First-principles data

Compound; Space group; System; Functional; Remark; Result
single Cu atom inserted into an amorphous SiCN:H network with 21 at.% H; -; ensemble mean over amorphous models, lowest-energy site in each; HSE06 on r2SCAN geometries; "not checked against measurements; the glass is a bond-switching model; the guest binds to a flaw of the glass in some cells; charge or spin leaves the guest in some cells"; (0/-) CTL above the VBM 2.17 eV
4H-SiC; -; S_Si, Si k-site, spin moment 0 μB at q = 0, 1 μB at q = -1, not the ground-state structure at q = 0 but a metastable one; DD-r2SCAN + one-dimensional multiphonon theory with HSE06 coupling; "from an extrapolated curve; such values missed their lab check badly, and real capture can be far faster"; direct multiphonon electron capture cross-section at 300 K, charge state 0 2.2e-14 cm²
bixbyite In2O3; Ia-3, No. 206; Ru_i; HSE06 hybrid DFT; "a lower state may be missing; a further charge may be stable; this method missed its lab check"; lower limit of the stable charge states 0.00 e
one Ir atom on free-standing monolayer 1H-MoS2 with two neighbouring empty S columns; -; -; r2SCAN+rVV10; "not checked against measurements; assumes that the spin changes freely; leaving the opening costs more"; E_b for penetration through the sheet, from the most stable site 0.82 eV
Ru substituting on the Al site at the (211) twin interface in the θ phase CuAl2; -; solute on the roomiest Al site, 0.74 nm² of boundary per solute atom; r2SCAN meta-GGA; not checked against measurements; ΔE_seg from a substitutional site in bulk CuAl2 (negative = attractive) -0.48 eV
a-MoO3 with 4.1 OH/nm² (Mo native oxide model); -; reaction O-H* + Mo(cht)(CO)3 → O-Mo(CO)3(cht·H)* (Mo(cht)(CO)3 = tricarbonyl(cycloheptatriene)molybdenum), cell footprint 1.46 nm², gas pressure set to 10 Pa; transition-state theory on r2SCAN+rVV10; "this method missed its lab check on sticking probabilities; an electron probably moves on adsorption; its electronic state is in doubt; one patch of a glass that a learned potential made; with estimated vibrations"; "common logarithm of the net per-site reaction rate in s⁻¹ at 150 °C, competition from other reactions ignored -13.9; common logarithm of the net per-site reaction rate in s⁻¹ at 250 °C, competition from other reactions ignored -11.7; common logarithm of the net per-site reaction rate in s⁻¹ at 350 °C, competition from other reactions ignored -10.2; common logarithm of the net per-site reaction rate in s⁻¹ at 450 °C, competition from other reactions ignored -9.1"
monoclinic HfO2; P2_1/c, No. 14; V_O-Ti_Hf associate, charge -2, spin 1, on the O site with 4 Hf at a mean 2.20 Å, about C1 symmetry, nucleus: Hf with 6 O at 2.05 to 2.26 Å, 3.25 Å from the atom with the most spin; PBEsol on HSE06 geometries; -; net unpaired spin inside the atomic Voronoi polyhedron 0.067 electrons
a-Ta2O5 with a surface OH coverage of 4.7 per nm²; -; "bis(ethylcyclopentadienyl)ruthenium adsorbed on a full inhibitor layer of bis(dimethylamino)dimethylsilane (bound by SiMe2(NMe2)2 + H* → SiC4H12N* + C2H7N; 3.1 per nm²), less one molecule per cell,, lateral cell area: 1.27 nm²"; rev-vdW-DF2//r2SCAN+rVV10; "not checked against measurements; one patch of a glass that a learned potential made; the slab has a lower form"; energy change on adsorption of the intact molecule (negative if bound) -0.67 eV